Computed values

## clean α-Al2O3(0001), surface Al atom (bonded to 3 O, and to Cl of the adsorbate; 0.5 Å above the adsorbate-free surface's top heavy atom) beside reacted GeCl4 (split into Cl3Ge (on Al and O) and Cl (on Al)), at a coverage of 0.73/nm²
PBEsol ΔSCF on r2SCAN+rVV10 geometries results
remark: its lab check passed, but had no case like this; its calibration, in a metal, may not carry over; other products may be lower
Al 2p3/2 binding energy (referenced to the vacuum level of the adsorbate-free surface, calibrated to one measured line): 77.75 eV

## bare RuAl(110), Al atom (in C2H6Al; bonded to 2 C, and to 2 Ru of the surface) of reacted AlMe2Cl (split into C2H6Al (on Ru) and Cl (on Al and Ru)), coverage 1.00 per nm²
PBEsol ΔSCF on r2SCAN+rVV10 geometries results
remark: its lab check passed, but had no case like this; its calibration, in a metal, may not carry over; other products may be lower
EB(Al 2p3/2) (EF = 0, calibrated to one experimental line): 72.61 eV

## AlN(0001), with three F for every four top Al atoms
PBEsol ΔSCF on r2SCAN+rVV10 geometries results
remark: its lab check passed, but had no case like this; the slab has an unscreened polarization field; its calibration, in a metal, may not carry over
EB(Al 2p3/2) (interior site ~5 Å deep, E_vac = 0, calibrated to one experimental line): 79.88 eV

## clean (110)-oriented NiAl surface, surface Al atom (bonded to 6 Ni and 4 Al, and to F of the adsorbate; 0.1 Å above the adsorbate-free surface's top heavy atom; one of 2 alike) beside reacted F2 (split into 2 × F (on Al)), at a coverage of 1.08/nm²
RPBE ΔSCF on r2SCAN+rVV10 geometries results
remark: its lab check passed, but had no case like this; its calibration, in a metal, may not carry over; other products may be lower
EB(Al 2p3/2) (EF = 0, calibrated to one experimental line): 72.97 eV